r²SCAN+rVV10 run on WN(10-10) on CdCN2(11-20), lattice match 3 finished: shortest distance across = 2.25 Å, interface dipole = 1.53 eV
HSE06 + spin-orbit coupling run on In0.875Al0.125As/GaSb on GaSb(001) finished: electron barrier from the first layer into the second = 0.726 eV, hole barrier from the first layer into the second = -0.585 eV, calculated first layer's gap = 0.448 eV, calculated second layer's gap = 0.589 eV
r²SCAN+rVV10 with HSE06 band edges run on Pca21 Bi2MoO6(100) on Cmc21 SrBi2Ta2O9(100) finished: valence offset (film less substrate) = 0.489 eV, conduction offset (film less substrate) = -0.201 eV
r²SCAN+rVV10 run on LaGa2(10-11) on AgScO2(0001) finished: shortest distance across = 2.43 Å, interface dipole = 2.33 eV
r²SCAN+rVV10 run on IrO2(100) on hexagonal Co(0001) finished: work of separation = 3.56 J/m², shortest distance across = 1.92 Å, contact potential = 1.23 eV
DFT (r2SCAN) run on YMnC2 (space group Cmcm, No. 63) finished: work of adhesion to Al(111) by r2SCAN = 0.99 J/m², energy of the interface with Al(111) by r2SCAN = 1.40 J/m², wetting ratio with Al(111) by r2SCAN = 0.523
r²SCAN+rVV10 with HSE06 band edges run on HfN(100) on a BeSe(100) substrate (remark: this method failed a lab check: a barrier's change between two metals on one substrate) finished: electron barrier = 1.06 eV, hole barrier = 2.27 eV
r²SCAN+rVV10 run on P42/mnm MnO2(110) on I-42d ZnCN2(110) finished: work of separation = 1.33 J/m², shortest distance across = 1.92 Å, interface dipole = 0.629 eV
r²SCAN+rVV10 run on Ho2O2Se(0001) on MoSe2(0001) finished: work of separation = 0.379 J/m², shortest distance across = 3.07 Å, interface dipole = 0.0615 eV
r²SCAN+rVV10 run on MgGeAs2(001) on CsGeI3(11-20) finished: work of separation = 0.670 J/m², shortest distance across = 2.54 Å, interface dipole = -0.664 eV
DFT (r2SCAN) run on SrCa2O3 (space group P-3m1) finished: density = 4.02 g/cm³, energy above competing phases = 25 meV/atom, cohesive energy = 5.53 eV/atom
DFT (r2SCAN) run on PtSi on SiGe(001) finished: interface energy = 0.881 J/m²
r²SCAN+rVV10 with HSE06 band edges run on CaMnO3(010)/TaON(100) heterojunction finished: valence offset (film less substrate) = -0.678 eV, conduction offset (film less substrate) = -1.85 eV
r²SCAN with HSE06 band edges run on CoSi on GaAs(001) (remark: this method failed a lab check: a barrier's change between two contacts on one III–V crystal; this method failed a lab check: a barrier's change between two nitrides or other such compounds on Si or Ge) finished: electron barrier = 0.687 eV, hole barrier = 0.539 eV
r²SCAN+rVV10 run on WB(112) on HoS(100) finished: work of separation = 2.10 J/m², shortest distance across = 2.42 Å, contact potential = 2.50 eV
r²SCAN+rVV10 run on Ni(100) on BaWO4(001) (remark: this method failed a lab check: work of separation) finished: work of separation = 1.05 J/m²
HSE06 with r²SCAN's spin-orbit shift run on SnS2/WSi2N4 bilayer finished: calculated lower sheet's gap = 2.73 eV, calculated upper sheet's gap = 2.46 eV
DFT (r2SCAN) run on Ga2AsP(110) covered by Ag finished: interface energy = 0.899 J/m²
DFT (r2SCAN) run on Ga2GeTe (space group I-42d) finished: energy given off on taking up solid Mg = 1.15 eV per Mg atom, mass that the first step takes up as Mg = 7.2 %
r²SCAN+rVV10 with HSE06 band edges run on Nd(0001) on a HfS2(0001) substrate (remark: this method failed a lab check: a barrier's change between two metals on one substrate; 4f levels left out) finished: electron barrier = 0.202 eV, hole barrier = 1.64 eV
r²SCAN+rVV10 run on DyH2(111) on Au(110), lattice match 3 finished: work of separation = 2.31 J/m², shortest distance across = 1.96 Å, contact potential = -2.16 eV
r²SCAN+rVV10 run on FeAl6(001) on Y3TaO7(110) (remark: this method failed a lab check: work of separation) finished: work of separation = 1.73 J/m²
r²SCAN+rVV10 run on Ir(111) on SrMg2Sb2(0001) (remark: this method failed a lab check: work of separation) finished: work of separation = 2.19 J/m²
HSE06 + spin-orbit coupling run on Ge/ZnS1−xSex (x = 0.625) heterojunction on a (110) GaAs substrate (remark: this method failed a lab check: barrier for electrons) finished: electron barrier from the first layer into the second = 0.00576 eV
r²SCAN+rVV10 run on Al5C3N(0001) on AgInS2(101) finished: work of separation = 0.614 J/m², shortest distance across = 2.26 Å, interface dipole = -0.920 eV
r²SCAN+rVV10 with HSE06 band edges run on CuZn(110) in contact with Zr-ended SrZrO3(101) finished: electron barrier = 2.08 eV
r²SCAN+rVV10 run on P63/mmc Cr2AlC(0001) on Pnma SrH2(001) (remark: this method failed a lab check: work of separation) finished: work of separation = 1.76 J/m²
HSE06 + spin-orbit coupling run on GaN/In0.3125Al0.1875Ga0.5N heterojunction on a (10−10) GaN substrate (remark: this method failed a lab check: barrier for holes) finished: hole barrier from the first layer into the second = -0.193 eV
r²SCAN+rVV10 run on Bi2Te3(0001) on AlGaN2(100) [wurtzite (11-20)] finished: work of separation = 0.448 J/m², shortest distance across = 2.88 Å, interface dipole = -0.499 eV
r²SCAN+rVV10 run on NaScO2(0001) on trigonal SiO2(10-10) finished: shortest distance across = 1.64 Å
DFT (r2SCAN) run on Lu3Si5 on CdZnTe2(001) finished: interface energy = -0.149 J/m²
r²SCAN+rVV10 run on Pm-3m FeRh(110) on Fm-3m PbSe(110) (remark: this method failed a lab check: work of separation) finished: work of separation = 1.65 J/m²